Calculated properties

harmonic transition-state theory on optB88-vdW//rev-vdW-DF2 gives SiCl2(CH3)2* → SiCl(CH3)2* + Cl* on Cu(111) (remark: the same calculation in rev-vdW-DF2 missed its lab check on barriers) a log10 of the rate constant of the forward reaction in s⁻¹ at 200 °C of 2.6, a log10 of the rate constant of the forward reaction in s⁻¹ at 300 °C of 4.3, a log10 of the rate constant of the forward reaction in s⁻¹ at 400 °C of 5.5, a base-10 logarithm of the per-site reverse rate constant in s⁻¹ at 300 °C and unit coverages of 2.4 and a log10 of the fraction of gas-phase collisions with the surface that lead to reaction at 300 °C of -7.3.